DFT results

At the HSEsol level, Ga₂GeTe (I4̄2d, No. 122) shows a calculated direct gap E_g^dir of 1.10 eV, a ρ of 5.45 g/cm3 and an energy relative to competing phases of -15 meV atom⁻¹.